Q: What does RPBE//rev-vdW-DF2 give for SiH3N(CH3)2(ad) → SiH2N(CH3)2(ad) + H(ad) on Ni/Si-terminated NiSi(111) precovered with N(CH3)2 at 3.5 × 10¹⁴ cm⁻² (surface cell area 1.16 nm²) (remark: the barrier may be far too high, as the path may not begin at the reactant's lowest pose; getting through the layer probably has a higher barrier)?
A: The Ea,app (from the gas-phase reactant) is 1.87 eV.

Task: estimate the RPBE//rev-vdW-DF2 result for CH3CH2I* → C2H5* + I*, Ru(0001), 3.1 Me-amd nm⁻² precoverage (1.59 nm² cell, Me-amd: N,N'-dimethylacetamidinate) (remark: any barrier to entering the layer is left out).
Answer: Ea,app (from the gas-phase reactant) 1.87 eV